gas-phase conversion of Hf(CH3O)3I to Hf(CH3O)2I2 via protonolysis by HI with release of CH3OH by PBE0-D3(BJ)//ωB97X-D3(BJ) (remark: the same calculation in ωB97M-V missed its lab check on activation energies) → singlet TS enthalpy relative to isolated reactants (T = 298 K) -8.5 kJ/mol
o-hafnium(IV) oxide (No. 29), H-Ta pair (H_i–Ta_Hf), charge -3, spin 1/2, about C1 symmetry, nucleus: H with 1 Ta at 1.79 Å and 2 Hf at 2.04 to 2.22 Å, part of the defect, 1.79 Å from the atom with the most spin by r2SCAN on HSE06 geometries (remark: the electron may be partly the host's own) → A_iso(¹H) -29.5 MHz, ¹H dipolar hyperfine coupling T (A∥ = a_iso + 2T) -7.17 MHz, ∫(ρ↑ − ρ↓) dV over the atom's Voronoi cell 0.065 electrons
ordered Mg0.75Cd0.25Te (No. 215), B-for-Te substitution (B_Te), ordered phase of the alloy by HSE06 → minimum B–Te interatomic distance in charge state +5 2.19 Å, boron displacement from the lattice site in the +5 charge state 3.34 Å, minimum B–Te interatomic distance in charge state +4 2.28 Å, boron displacement from the lattice site in the +4 charge state 2.95 Å, minimum B–Te interatomic distance in charge state +3 2.20 Å, boron displacement from the lattice site in the +3 charge state 2.89 Å
aniline adsorbed on fluorinated anatase TiO2(001), with 4.7 terminal F per nm², adsorbed as the whole molecule, 0.78 per square nanometre by ωB97M-V//r2SCAN+rVV10 (remark: not checked against measurements; the real surface's reconstruction is left out) → ΔE_ads (negative means binding) -1.42 eV
bare monoclinic ZrO2(-111) substrate, ordered monolayer of C6H6O (R-OH → RO* + H*, R = phenyl, H* on a surface anion), coverage 2.25 molecules nm⁻², 1 per surface cell by rev-vdW-DF2 → average number of bonds anchoring the adsorbate to the surface 2 per molecule, distance from the adsorbed molecule's O to the surface Zr it is bonded to 2.09 Å, distance from the adsorbed molecule's C to the surface Zr it is bonded to 2.83 Å
Mo3Si (trimolybdenum silicide) (No. 223), Re diffusion via vacancies, replacing molybdenum, with a molybdenum-site vacancy as its partner by RPBE on r2SCAN geometries (remark: the same calculation in r2SCAN missed its lab check) → Q at fixed vacancy concentration 2.66 eV
unsupported 5-cation-layer Hf0.5Zr0.5O2 (111) slab cleaved from the centrosymmetric orthorhombic Pbcn phase, planes indexed in a 4.9 × 5.7 × 5.2 Å lattice, alternating hafnium and zirconium planes, NH replacing oxygen at 2 site(s) per 48 Å² on each face by r2SCAN+rVV10 (remark: not checked against measurements; it may have no barrier to the lower form; sensitive to the arrangement of H; only metastable) → mean Bader charge of the cations in cation layer 1 from the higher-vacuum-level face 2.57 e, mean Bader charge of the cations in cation layer 2 from the higher-vacuum-level face 2.68 e, mean Bader charge of the cations in cation layer 3 from the higher-vacuum-level face 2.68 e, mean Bader charge of the cations in cation layer 4 from the higher-vacuum-level face 2.68 e, mean Bader charge of the cations in cation layer 5 from the higher-vacuum-level face 2.56 e
clean AlSb(110), reaction Ga(C2H5)3(g) → Ga(C2H5)2* + C2H5* (dissociative adsorption; Ga(C2H5)2 goes to the Sb atom and C2H5 to the Al atom) at two bonded surface atoms (bare Al and bare Sb), 1.61 nm² cell by r2SCAN+rVV10 → Ga-Sb bond length of the newly formed bond in the product 2.61 Å, C-Al bond length of the newly formed bond in the product 1.98 Å
antimony adatom on rhodium (110) by transition-state theory on r2SCAN+rVV10 with PBEsol's prefactor (remark: this method missed its lab check on barriers; the slab's magnetism may be an artefact; the prefactor is assumed, and may be tenfold off) → exchange rate per path with a surface atom at 25 °C 1.2e-06 s⁻¹, exchange rate per path with a surface atom at 100 °C 0.0052 s⁻¹, exchange rate per path with a surface atom at 250 °C 74 s⁻¹, exchange rate per path with a surface atom at 400 °C 15000 s⁻¹
Si (elemental silicon), substitutional Bi (Bi_Si), charge 0, spin 1/2, about Td symmetry, nucleus: Si with 4 Si at 2.35 to 2.36 Å, 5.78 Å from the atom with the most spin, mean of 12 alike by HSE06 (remark: the cell is far too small for this state; the isotropic part lacks core polarization) → ²⁹Si principal hyperfine coupling constant (smallest in magnitude) -19.4 MHz, ²⁹Si principal hyperfine coupling constant (intermediate in magnitude) -19.6 MHz, ²⁹Si principal hyperfine coupling constant of largest magnitude -19.9 MHz
wurtzite AlN (P63mc), Pd on Al's site, charge +2, spin 1/2, about Cs symmetry, nucleus: N with 3 Al at 1.90 to 1.95 Å and 1 Pd at 1.98 Å, 1.98 Å from the atom with the most spin, mean of 2 alike by PBEsol on HSE06 geometries → isotropic part of the nitrogen-14 hyperfine tensor 9.67 MHz, nitrogen-14 anisotropic hyperfine parameter (A∥ − a)/2 10.6 MHz, ¹⁴N quadrupole coupling constant e²qQ/h 3.22 MHz, ∫(ρ↑ − ρ↓) dV over the atom's Voronoi cell 0.205 electrons
inward diffusion of H at the Al-terminated γ-TiAl(110) surface, indices of the four-atom cell, the most weakly bound atom of an adsorbed layer of 10.2 H atoms/nm² (7 per cell), with the others left on the surface, from its most stable site on the surface to that up to 2.15 Å deep, no tunneling by r2SCAN+rVV10 + harmonic transition-state theory on rescaled rev-vdW-DF2 geometries and vibrations (remark: not checked against measurements; the slab may have a lower magnetic state; rough, as the saddle is mainly a motion of other atoms) → base-10 logarithm of the rate constant in s⁻¹ at 200 °C 1.7, base-10 logarithm of the rate constant in s⁻¹ at 300 °C 3.6, base-10 logarithm of the rate constant in s⁻¹ at 400 °C 5.0
alpha-cristobalite SiO2 (101) surface carrying 4.9 × 10¹⁴ single silanols/cm², band of the O-H stretch of weakly hydrogen-bonded OH bonded to Si (2 modes per cell) at the reacting site after the step O-MoCl4* + SiH4 → O-MoHCl3* + SiH3Cl (earlier: MoCl5 binds at O-H and loses Cl as HCl), computational cell 1.6 nm² in area by PBEsol (remark: such values missed their lab check in r2SCAN+rVV10; the product may have lower forms) → intensity-weighted band centre (harmonic) 3556 1/cm
zinc-blende boron monophosphide (No. 216), F-for-P substitution (F_P), 1×10²⁰ defects per cm³ in the -1 charge state, 1 unpaired spin each, F displaced from the lattice site, without phonon-carrier scattering by PBEsol (partly with r2SCAN force constants) + T-matrix and Boltzmann transport (remark: the same calculation in r2SCAN missed its lab check on dopants that give free carriers; leaves out scattering by the defect's spin or reorientation; from a small supercell, whose images affect the defect strongly) → loss of lattice thermal conductivity (LTC) at 300 K 72 %, defect contribution to the thermal resistivity at 300 K 5.3 m K/kW
amorphous mixed oxide of indium, gallium and zinc in the atomic proportions 1:3:2, 12 O atoms (those within 4 Å of the defect) at an O vacancy (charge 0; the missing O was bonded to 1 In, 1 Ga and 2 Zn; nearest metals In at 1.5 Å, Zn at 1.8 Å, Ga at 2.0 Å, Zn at 2.5 Å and Ga at 3.6 Å) by r2SCAN (remark: not checked against measurements; a learned potential made the glass) → mean initial-state ΔEB(O 1s) relative to the same atoms with no defect 0.08 eV
unfunctionalized RuAl(110), ordered monolayer of the amine C18H39N (R-NH2 → RNH2*, R = octadecyl), coverage 3.19 molecules nm⁻², 2 per surface cell by rev-vdW-DF2 (remark: this kind of calculation missed its lab check; r2SCAN+rVV10's magnetism here may be an artefact; such tilts were far too large) → mean tilt angle θ of the tails relative to the surface normal 57 deg
amorphous In-Zn mixed oxide with a molar In-to-Zn ratio of 1:3, Zn atom (bonded to 5 O; to 4 O without the defect; 2.67 Å from the defect) at interstitial H (charge -1; as a hydroxyl; nearest metals Zn at 2.5 Å, In at 2.5 Å, Zn at 2.6 Å, In at 2.7 Å and Zn at 2.7 Å) by r2SCAN (remark: not checked against measurements; a learned potential made the glass; it may ionize in a larger cell; metals trap two of the electrons, and in HSE06 such forms are almost never as stable as charge +1; without the cell's charged background, about 0.2 eV higher per unit of positive charge; with the core hole its sign may differ) → initial-state zinc 1s core-electron binding energy minus its mean value in the film without defects -0.29 eV, initial-state Zn 1s core-level shift (CLS) from the same atom's binding energy in the pristine structure -0.12 eV
the reaction Ti(CH3)2Cp2* → Ti(CH3)Cp2* + CH3* on N/Ti-terminated TiN(100) by r2SCAN+rVV10//rev-vdW-DF2 (remark: the same calculation in rev-vdW-DF2 missed its lab check; the barrier may be too low, as DFT didn't follow the whole path) → reaction barrier measured from the adsorbed reactant 0.21 eV, ETS relative to the gas-phase reactant -0.86 eV
O vacancy with 2 neighboring O replaced by 2 N, near the a-ZrO2/a-Al2O3 interface, d_int = 0.1 Å (in a-Al2O3, from interface #1) by HISS (remark: one site in one model; involves a charge at which two N have bonded as N2 or its anion; a nearby site is lower; a lower state of another sort isn't counted; the defect moves or rebonds away from this site; includes a wider rearrangement of the stack; the same calculation in HSE06 missed its lab check) → E(+2/0) − EV, with EV of amorphous ZrO2 3.65 eV
CuAu-I ordered In0.5Ga0.5As (No. 115), Be-for-Ga substitution (Be_Ga), ordered alloy, lowest-energy configuration for each charge state by DD-r2SCAN (remark: not checked against measurements) → ΔV_rel (q = -1, EF = EV) -13.6 Å3, relaxation volume for q = -1, EF at the CBM -29.5 Å3, ∂E^f/∂ε_biax, (001) plane, tensile ε > 0, q = -1, EF = VBM 93 meV/%, change in formation energy per unit tensile strain under uniaxial stress along [100] of the tetragonal cell, charge state -1, Fermi level at the valence band maximum 46 meV/%
gaseous LaCp2(SH), name: bis(cyclopentadienyl)(sulfanyl)lanthanum by ωB97X-D3(BJ) → Hirshfeld partial charge on lanthanum 0.66 e, least positive Hirshfeld charge on one cyclopentadienyl ligand -0.17 e, most positive Hirshfeld charge on one cyclopentadienyl ligand -0.15 e, Hirshfeld charge on the SH ligand -0.34 e
amorphous Ga-Zn mixed oxide with a molar Ga-to-Zn ratio of 2:1, O atom (bonded to 3 Ga at 1.83 to 1.96 Å), no defects, quench #6 by r2SCAN with semicore states (remark: such values missed their lab check; a learned potential made the glass) → C_Q(¹⁷O) 5.53 MHz
amorphous In-Zn mixed oxide with a molar In-to-Zn ratio of 1:2, Zn atom (bonded to 4 O; 3.77 Å from the defect) at two interstitial H from a split H2 (charge 0; as one H on metal and a hydroxyl; the metals nearest to either H are Zn at 1.6 Å, Zn at 2.4 Å, Zn at 2.4 Å, Zn at 2.5 Å and In at 2.6 Å) by r2SCAN (remark: not checked against measurements; a learned potential made the glass; with the core hole its sign may differ) → initial-state zinc 1s core-electron binding energy minus its mean value in the film without defects -0.12 eV, initial-state Zn 1s core-level shift (CLS) from the same atom's binding energy in the pristine structure -0.07 eV
bixbyite diindium trioxide, Fe at an interstitial site (Fe_i), q = +3, 5 unpaired spins by HSE06 (partly with r2SCAN force constants) + T-matrix (remark: not checked against measurements; the defect's scattering is probably a little low; a charged defect's resonance can depend on the cell's size; leaves out scattering by the defect's spin or reorientation) → first (lowest) phonon-scattering resonance frequency, from phase shifts, whether sharp or broad 1.4 THz
polar orthorhombic (Pca21) HfO2 with Mg on 3.12% of the cation sites and Ta on 6.25% of the cation sites, stress-free, one quasi-random Hf29Ta2MgO64 cell, uniform polarization reversal with oxygen crossing the cation planes, through Pbcm by HSE06 on r2SCAN+rVV10 geometries (remark: not checked against measurements) → energy barrier for polarization reversal 193.1 meV per formula unit
diamond-cubic Ge (Fd-3m), Au on Ge's site, in its lowest form at each charge by r2SCAN (remark: the spin is unsure) → ΔV_rel (q = +1, EF = EV) 4.2 Å3, relaxation volume for q = +1, EF at the CBM 11.6 Å3, minimum dE_f/dε over defect orientations for biaxial tensile strain in the (001) plane, q = +1, EF at the VBM -90 meV/%, upper bound over defect orientations of the formation energy change per unit tensile biaxial strain in the (001) plane, charge +1, Fermi level at VBM 106 meV/%, strain derivative of the defect formation energy for uniaxial stress along [110] (tensile strain positive), charge state +1, EF at the VBM, minimum over defect orientations -44 meV/%, max. dE_f/dε over orientations (uniaxial stress ∥ [110], tensile ε > 0, q = +1, EF = E_VBM) 52 meV/%
O2 adsorbed on bare rutile GeO2(110), coverage 0.93 per nm², intact by ωB97M-V//r2SCAN+rVV10 (remark: not checked against measurements; depends on the slab's thickness) → ΔE_ads (negative means binding) -0.28 eV
amorphous In-Zn oxide (In:Zn = 1:1), In atom (bonded to 4 O at 2.01 to 2.15 Å), defect-free, quenched sample 7 by LAK on r2SCAN geometries (remark: such values missed their lab check, which had only other elements; a learned potential made the glass) → indium-115 quadrupolar coupling C_Q 286 MHz
β-Si3N4(0001) functionalized with 6.0 NH2 and 6.0 NH per square nanometer, reaction N-Zr(NEtMe)3* + NH3 + NH3 → N-Zr(NH2)(NEtMe)2* + HNEtMe + NH3 (co-reactant's ligand exchange; following N-H* + Zr(NEtMe)4 → N-Zr(NEtMe)3* + HNEtMe; the grafted Zr is bonded to one NH and one NH2 of the surface), simulation box cross-sectional area: 1.50 nm2 by r2SCAN+rVV10 → highest occupied orbital energy E_HOMO of the reacted slab (vacuum level at zero, any gaseous product desorbed) -4.27 eV, E_LUMO − E_vac of the slab after reaction, with any gaseous byproduct removed -0.63 eV, Δμz per cell (z outward, surface after the step minus surface before, any gaseous product removed) 0.41 e Å
GaAs (gallium monoarsenide), Ti-for-Ga substitution (Ti_Ga), charge -1, spin 1, about Td symmetry, nucleus: Ti with 4 As at 2.54 Å, part of the defect and with the most spin by r2SCAN on HSE06 geometries (remark: transition-metal guests' couplings missed their lab check; the orbital term is left out, and may be large; in a test radical the isotropic part was over 25% off the all-electron value) → A_dip(⁴⁷Ti) (A∥ = A_iso + 2A_dip) 0.00 MHz
Zn at a Cu site of the [001] Σ5 (310) symmetric tilt grain boundary in θ-CuAl2, A = 0.91 nm² per solute by PBEsol (remark: not checked against measurements) → change in Griffith work of interfacial separation per solute atom (Rice-Wang, negative if embrittling), solute at the energetically preferred site on either fracture surface -0.64 eV
amorphous mixed oxide of indium, gallium and zinc in the atomic proportions 2:1:3, O atom (bonded to 2 In and 2 Zn; 3.35 Å from the defect) at an O vacancy holding one H (charge +1; as H on metal; the missing O was bonded to 3 In; nearest metals In at 2.1 Å, In at 2.2 Å, In at 2.6 Å, Ga at 2.7 Å and Ga at 3.2 Å) by r2SCAN (remark: such values missed their lab check; a learned potential made the glass) → C_Q(¹⁷O) -1.65 MHz, ηQ 0.40